Simulation summary

r2SCAN run on IrTh3Te2 in #123 finished: D_calc = 11.74 g cm⁻³, decomposition energy (negative if stable) = 346 meV per atom, cohesive energy (E_coh) = 5.88 eV/atom, density of states at the Fermi level = 0.90 per eV per atom
r2SCAN run on AlZn2CuS4 in #82 finished: bulk modulus B_0 = 83 GPa